| formula | space group | case | theory | remark | result |
|---|---|---|---|---|---|
| Sn4Fe2Ir2CaSr | C222 | - | PBEsol+DMFT | not the ground state | largest long-lived d-shell local moment in the paramagnetic state 2.024 Bohr magnetons; instantaneous d-shell moment (maximum over sites) 2.437 Bohr magnetons |
| BaNi3Ag2 | P6/mmm | on the lattice of BaPt3Ag2 | PBEsol+DMFT | - | largest long-lived d-shell local moment in the paramagnetic state 0.496 Bohr magnetons; instantaneous d-shell moment (maximum over sites) 1.004 Bohr magnetons; quasiparticle mass enhancement factor m*/mb 3.385 |
| L10 MnPd | P4/mmm | +1% uniaxial strain along [001] | PBEsol+DMFT | - | largest long-lived d-shell local moment in the paramagnetic state 3.965 Bohr magnetons; instantaneous d-shell moment (maximum over sites) 4.048 Bohr magnetons |
| InNbTaC | P-6m2 | - | PBEsol+DMFT | - | largest long-lived d-shell local moment in the paramagnetic state 0.050 Bohr magnetons; instantaneous d-shell moment (maximum over sites) 1.701 Bohr magnetons; quasiparticle mass enhancement factor m*/mb 1.045 |
| Nb3Se | Pm-3n | - | PBEsol+DMFT | - | largest long-lived d-shell local moment in the paramagnetic state 0.061 Bohr magnetons; instantaneous d-shell moment (maximum over sites) 1.721 Bohr magnetons; quasiparticle mass enhancement factor m*/mb 1.083 |
| Mn2CaP2 | P-3m1 | -1.5% uniaxial strain along [0001] | PBEsol+DMFT | - | largest long-lived d-shell local moment in the paramagnetic state 2.888 Bohr magnetons; instantaneous d-shell moment (maximum over sites) 3.219 Bohr magnetons |
| Fe3Pt2Ni | P4/mmm | - | PBEsol+DMFT | - | largest long-lived d-shell local moment in the paramagnetic state 2.606 Bohr magnetons; instantaneous d-shell moment (maximum over sites) 2.829 Bohr magnetons |
| Al2MoW | Pm | - | PBEsol+DMFT | - | largest long-lived d-shell local moment in the paramagnetic state 0.085 Bohr magnetons; instantaneous d-shell moment (maximum over sites) 1.729 Bohr magnetons; quasiparticle mass enhancement factor m*/mb 1.053 |
| NbPt | Pmma | - | PBEsol+DMFT | - | largest long-lived d-shell local moment in the paramagnetic state 0.178 Bohr magnetons; instantaneous d-shell moment (maximum over sites) 1.744 Bohr magnetons; quasiparticle mass enhancement factor m*/mb 1.123 |
| FeNaO6Br | P312 | on the lattice of NaFeO6I | PBEsol+DMFT | - | largest long-lived d-shell local moment in the paramagnetic state 2.007 Bohr magnetons; instantaneous d-shell moment (maximum over sites) 2.341 Bohr magnetons |
| Ir2MoTa | Pmmm | - | PBEsol+DMFT | - | largest long-lived d-shell local moment in the paramagnetic state 0.103 Bohr magnetons; instantaneous d-shell moment (maximum over sites) 1.755 Bohr magnetons; quasiparticle mass enhancement factor m*/mb 1.049 |
| Cd2MnI5Cl | Cm | -1.5% uniaxial strain along [100] | PBEsol+DMFT | - | largest long-lived d-shell local moment in the paramagnetic state 4.868 Bohr magnetons; instantaneous d-shell moment (maximum over sites) 4.881 Bohr magnetons |
| Pd2W | I4/mmm | - | PBEsol+DMFT | - | largest long-lived d-shell local moment in the paramagnetic state 0.009 Bohr magnetons; instantaneous d-shell moment (maximum over sites) 0.827 Bohr magnetons; quasiparticle mass enhancement factor m*/mb 1.023 |
| SnCrO2 | P6_3/mmc | - | PBEsol+DMFT | - | largest long-lived d-shell local moment in the paramagnetic state 2.938 Bohr magnetons; instantaneous d-shell moment (maximum over sites) 3.075 Bohr magnetons |
| Cu3AgCo | R3m | - | PBEsol+DMFT | - | largest long-lived d-shell local moment in the paramagnetic state 1.317 Bohr magnetons; instantaneous d-shell moment (maximum over sites) 1.767 Bohr magnetons; quasiparticle mass enhancement factor m*/mb 3.711 |
| RuLaBa2O6 | R-3 | - | PBEsol+DMFT | not the ground state | largest long-lived d-shell local moment in the paramagnetic state 2.388 Bohr magnetons; instantaneous d-shell moment (maximum over sites) 2.700 Bohr magnetons |
| VHfSe2Te2 | P2/m | - | PBEsol+DMFT | - | largest long-lived d-shell local moment in the paramagnetic state 1.388 Bohr magnetons; instantaneous d-shell moment (maximum over sites) 2.212 Bohr magnetons; quasiparticle mass enhancement factor m*/mb 2.536 |
| AlMoNbTi | P4mm | +5.4% shear strain between [001] and [110] | PBEsol+DMFT | - | largest long-lived d-shell local moment in the paramagnetic state 0.106 Bohr magnetons; instantaneous d-shell moment (maximum over sites) 1.746 Bohr magnetons; quasiparticle mass enhancement factor m*/mb 1.107 |
| Rh3La2Ge | R-3m | - | PBEsol+DMFT | - | largest long-lived d-shell local moment in the paramagnetic state 0.039 Bohr magnetons; instantaneous d-shell moment (maximum over sites) 1.204 Bohr magnetons; quasiparticle mass enhancement factor m*/mb 1.062 |
| FeGe3Se2Te2 | Cm | - | PBEsol+DMFT | not the ground state | largest long-lived d-shell local moment in the paramagnetic state 2.878 Bohr magnetons; instantaneous d-shell moment (maximum over sites) 2.983 Bohr magnetons |
| Ir10VTa | C2/m | - | PBEsol+DMFT | - | largest long-lived d-shell local moment in the paramagnetic state 0.093 Bohr magnetons; instantaneous d-shell moment (maximum over sites) 1.795 Bohr magnetons; quasiparticle mass enhancement factor m*/mb 1.018 |
| Ni2PtFe | P4/mmm | - | PBEsol+DMFT | - | largest long-lived d-shell local moment in the paramagnetic state 2.699 Bohr magnetons; instantaneous d-shell moment (maximum over sites) 2.880 Bohr magnetons |
| NiSiP2 | C2 | - | PBEsol+DMFT | - | largest long-lived d-shell local moment in the paramagnetic state 0.085 Bohr magnetons; instantaneous d-shell moment (maximum over sites) 1.020 Bohr magnetons; quasiparticle mass enhancement factor m*/mb 1.234 |
| HfZrMoN3 | P-6m2 | - | PBEsol+DMFT | - | largest long-lived d-shell local moment in the paramagnetic state 0.167 Bohr magnetons; instantaneous d-shell moment (maximum over sites) 1.686 Bohr magnetons; quasiparticle mass enhancement factor m*/mb 1.075 |